DFT-PBEsol run on Ti2HfSe5Te, two-dimensional structure finished: mean NN distance = 2.575 Å, thickness d from the bottommost to the topmost atom = 3.434 Å, cell length a = 3.554 Å, lattice constant b = 18.70 Å, avg. NN distance at the Ti site (6 neighbors) = 2.584 Å